| Crystal | Symmetry | Case | Method | Remark | Result |
|---|---|---|---|---|---|
| rhombohedral CdGaInO4 | R3m, #160 | with the lattice vectors of InGaZnO4 | GGA-PBEsol | - | mean distance to the nearest neighbour 1.968 Å; mean distance from the Cd site to its 4 nearest neighbours 2.090 Å |
| Hf4Se7Te | P3m1 | -4.5% biaxial strain in the (0001) plane, other dimensions held | r²SCAN+D3(BJ) | - | mean distance to the nearest neighbour 2.648 Å; shortest distance from Se to its first shell of neighbours 2.610 Å; longest distance from Se to its first shell of neighbours 2.637 Å |
| monoclinic SnCdPb2Se2S2 | Pm, #6 | (100) plane strained biaxially by +1.6%, remaining dimensions unchanged | r²SCAN | - | mean distance to the nearest neighbour 2.827 Å; shortest distance from Pb to its first shell of neighbours 2.823 Å; longest distance from Pb to its first shell of neighbours 3.449 Å |
| Au2Pd2SnBi | Cmcm | on the lattice of Au2Cu2SnBi | r²SCAN | - | mean distance to the nearest neighbour 2.714 Å; mean distance from the Pd site to its 12 nearest neighbours 2.876 Å |
| monoclinic TlCrOCl4 | C2, #5 | with the lattice vectors of MoTlOCl4 | r²SCAN+rVV10 | - | mean distance to the nearest neighbour 2.202 Å; mean distance from the Cr site to its first shell of neighbours 1.581 Å |
| rhombohedral GaNi2BiO6 | R3, #146 | (11-20) plane strained biaxially by -3.6%, remaining dimensions unchanged | HSE | - | mean distance to the nearest neighbour 1.901 Å; shortest distance from Ni to its first shell of neighbours 1.805 Å; longest distance from Ni to its first shell of neighbours 2.094 Å |
| hexagonal AlIrY | P-62m, #189 | with the lattice vectors of UIrAl | GGA-PBEsol | - | mean distance to the nearest neighbour 2.690 Å; mean distance from the Y site to its 15 nearest neighbours 3.168 Å |
| orthorhombic Al2NiCo | Pmma, #51 | (010) plane strained biaxially by +2%, remaining dimensions unchanged | r²SCAN | - | mean distance to the nearest neighbour 2.481 Å; shortest distance from Co to its first shell of neighbours 2.472 Å; longest distance from Co to its first shell of neighbours 2.494 Å |
| rhombohedral PtHf2S6 | R-3, #148 | with the lattice vectors of Hf2PtSe6 | r²SCAN+D3(BJ) | - | mean distance to the nearest neighbour 2.465 Å; mean distance from the S site to its 3 nearest neighbours 2.522 Å |
| tetragonal BaGe2As2 | P42mc, #105 | sheared by +3% between the [001] and [100] axes | HSE | - | mean distance to the nearest neighbour 2.618 Å; shortest distance from Ge to its first shell of neighbours 2.417 Å; longest distance from Ge to its first shell of neighbours 2.590 Å |
| monoclinic H2VO3 | C2/c, #15 | ferromagnetic (001) planes stacked antiferromagnetically | r²SCAN+D3(BJ) | doubtful | mean distance to the nearest neighbour 1.217 Å |
| orthorhombic MnAlSb2O8 | Cmmm, #65 | with the lattice vectors of CrMnSb2O8 | r²SCAN | - | mean distance to the nearest neighbour 1.961 Å; mean distance from the Al site to its 6 nearest neighbours 1.957 Å |